Simulation summary

DFT (PBE) run on Hf3TiC2N2 in P4mm, Cl substituting for N (next to 2 Hf and 4 Ti), 1 in 8 finished: density of states N(E) averaged over approximately E_F ± 0.4 eV = 0.258 states/eV per atom
SevenNet-l3i5 (machine-learned potential) run on Ge1 O16 Si6 Sn1 in Immm, No. 71 finished: bulk modulus B = 253 GPa
AM05 run on L21 Ru₂FeSn, neutral antisite Fe on the Sn sublattice, 32-atom supercell, referenced to the pure elements (remark: doubtful: it includes the strain energy of another functional's geometry) finished: formation enthalpy = 1.29 eV
DFT (PBEsol) run on Al1 B12 In1 Mg4 in Immm, No. 71 finished: average distance from In to its 12 nearest neighbors = 2.498 Å
DFT (PBEsol) run on Ti2N2O in Cmc21 finished: effective mass of electrons = 0.91 m_0
DFT (PBE) run on In1 K1 Te2 in I4/mcm, No. 140, (101) facet, thickness t = 11.1 Å (remark: doubtful: it includes the strain energy of another functional's geometry) finished: surface energy γ = 0.32 J m-2
DFT (PBE) run on CoNi2Si6 in P-3m1 finished: cell parameter a = 3.820 Å, c lattice constant = 9.333 Å, mass density = 4.854 g/cc, average nearest-neighbor distance ⟨d_NN⟩ = 2.314 Å, closest atom–atom distance = 2.286 Å
DFT (PBE) run on NbN in I41md, (110) surface, 7.1 Å film finished: CBM depth below vacuum = 2.64 eV